DFT results

Ra4Ba4PtHf7O24 (P-43m) by DFT-HSE06 => calculated band gap 3.6 eV
Na6LaSb3 (R-3m) by strained cells' levels (r2SCAN, without spin-orbit coupling) => CBM deformation potential E_def 1.3 eV
SrFe2O4 (P21), element: Fe by PBEsol+U+V (U and V by linear response) => PBEsol+U+V band gap 3.56 eV
K6Te (I4/mmm) by a learned potential, on a structure that the potential relaxed and DFT didn't => mean atomic volume of the structure optimised with a machine-learned potential and not with DFT 73.64 Å³/atom, ΔEf with both energy and relaxation from an ML potential instead of DFT -0.360 eV/atom, machine-learned force field energy above the hull of competing phases (MLFF-optimised geometry, not optimised by DFT) 145 meV/atom
NbCoB4 (Cmmm) by DFT-PBEsol => formation energy -0.5 eV/atom
γ-tungstic oxide by r2SCAN+U => shear modulus μ 48 GPa, elastic modulus 104 GPa
L12 MgAl3 by isotropic Eliashberg theory in PBEsol => superconducting transition temperature from isotropic Eliashberg theory 0.4 K
Li2Rh3Si5 (Ibam) by DFT-r2SCAN => ρ 5.14 g/cm^3, energy above the convex hull of competing phases 48 meV/atom, E_coh per atom 4.87 eV/atom, density of states at the Fermi level 0.27 per eV per atom
Li2LuYFe2H12 (I-42d) by DFT-r2SCAN => shear modulus μ 57 GPa
V3MoO6 (R3) by r2SCAN+U, with HSE06's ε∞ => static relative permittivity 16
selenium(IV) oxide (SeO2) (P21) by r2SCAN+rVV10 => maximum zone-center phonon frequency without the nonanalytic correction 949 cm⁻¹, Raman shift of the strongest line from 700 to 1400 cm⁻¹ 949 cm⁻¹, Raman scattering efficiency of the strongest peak in the 700–1400 cm⁻¹ range 705.3 10⁻⁹ per cm and steradian, peak area of the strongest Raman mode in the 700–1400 cm⁻¹ region normalized to the area of the entire spectrum 30 %, total Raman scattering efficiency in the 700–1400 cm⁻¹ range (excluding LO modes) 813.7 10⁻⁹ per cm and steradian
Fe2TaGa (Fm-3m) by DFT-HSE06 => calculated band gap 0.0 eV